Calculations on a surface Si atom (bonded to 3 Co and 3 Si, and to F of the adsorbate; 0.1 Å below the adsorbate-free surface's top heavy atom; one of 2 alike) beside reacted NF3 (split into N (on Co and Si) and 3 × F (on Si)) on CoSi2(111) without adsorbates, its outer trilayer consisting of one Co plane between two Si planes (coverage 0.91 × 10¹⁴ cm⁻²) with r²SCAN+rVV10 (remark: other products may be lower) yield a Si-Co bond length (min) of 2.25 Å, a largest bond length d(Si–Co) of 2.45 Å, a length of the shortest silicon–silicon bond of 2.54 Å, a length of the longest silicon–silicon bond of 2.55 Å and a surface–adsorbate Si–F bond length of 1.60 Å.